Task: estimate the DFT-r2SCAN result for the PtRhGe (111) surface [F4̄3m] (slab: large).
Answer: H₂O adsorption energy (r2SCAN) -0.41 eV, NH₃ adsorption energy (r2SCAN) -0.72 eV and ΔE_ad(H₂O) − ΔE_ad(NH₃) from DFT with r²SCAN 0.31 eV

Q: What does DFT-r2SCAN give for the gamma-molybdenum monocarbide (101̄0) surface (slab: large)?
A: The H₂O adsorption energy (r2SCAN) is -1.04 eV, the NH₃ adsorption energy (r2SCAN) is -1.14 eV and the ΔE_ad(H₂O) − ΔE_ad(NH₃) from DFT with r²SCAN is 0.10 eV.

Q: What does DFT-r2SCAN give for the Cu₄LaP₃ (112) surface [P4/nmm]?
A: The H₂O adsorption energy (r2SCAN) is -0.75 eV, the NH₃ adsorption energy (r2SCAN) is -0.90 eV and the ΔE_ad(H₂O) − ΔE_ad(NH₃) from DFT with r²SCAN is 0.15 eV.

Q: What does DFT-r2SCAN give for Cu₂IrRhB₂ [Cc] (slab: large) (remark: −0.59 eV and −0.93 eV on other faces)?
A: The H₂O adsorption energy (r2SCAN) is -0.67 eV.

Q: What does DFT-r2SCAN give for the AuPt₅Ni₂₆Ge₂₉Si₂B (011) surface [Pm] (slab: large)?
A: The H₂O adsorption energy (r2SCAN) is -0.56 eV, the NH₃ adsorption energy (r2SCAN) is -1.33 eV and the ΔE_ad(H₂O) − ΔE_ad(NH₃) from DFT with r²SCAN is 0.77 eV.

Task: estimate the DFT-r2SCAN result for the AuPt₄IrNi₂₆Ge₃₀BSb (011) surface [Pm] (slab: large).
Answer: H₂O adsorption energy (r2SCAN) -0.41 eV, NH₃ adsorption energy (r2SCAN) -1.18 eV and ΔE_ad(H₂O) − ΔE_ad(NH₃) from DFT with r²SCAN 0.77 eV

Q: What does DFT-r2SCAN give for the (10-11) surface of FeCo3Si4 [R3] (slab: large)?
A: The H₂O adsorption energy (r2SCAN) is -0.71 eV, the NH₃ adsorption energy (r2SCAN) is -1.17 eV and the ΔE_ad(H₂O) − ΔE_ad(NH₃) from DFT with r²SCAN is 0.47 eV.

Task: estimate the DFT-r2SCAN result for the (100) surface of WNi9Pt2 [Immm] (slab: large).
Answer: H₂O adsorption energy (r2SCAN) -0.58 eV, NH₃ adsorption energy (r2SCAN) -1.00 eV and ΔE_ad(H₂O) − ΔE_ad(NH₃) from DFT with r²SCAN 0.42 eV

Task: estimate the DFT-r2SCAN result for the AlAg₈ (301) surface [I4/mmm].
Answer: H₂O adsorption energy (r2SCAN) -0.34 eV, NH₃ adsorption energy (r2SCAN) -0.65 eV and ΔE_ad(H₂O) − ΔE_ad(NH₃) from DFT with r²SCAN 0.31 eV

Q: What does DFT-r2SCAN give for the MoCuN₂ (112̄2) surface [P6̄m2] (slab: large)?
A: The H₂O adsorption energy (r2SCAN) is -0.87 eV, the NH₃ adsorption energy (r2SCAN) is -1.28 eV and the ΔE_ad(H₂O) − ΔE_ad(NH₃) from DFT with r²SCAN is 0.41 eV.

Task: estimate the DFT-r2SCAN result for Ni₉Si₂As [Cmmm].
Answer: H₂O adsorption energy (r2SCAN) -0.38 eV, NH₃ adsorption energy (r2SCAN) -0.88 eV and ΔE_ad(H₂O) − ΔE_ad(NH₃) from DFT with r²SCAN 0.50 eV

Task: estimate the DFT-r2SCAN result for Ir₅Si₃ [R3̄m] (slab: large).
Answer: H₂O adsorption energy (r2SCAN) -0.52 eV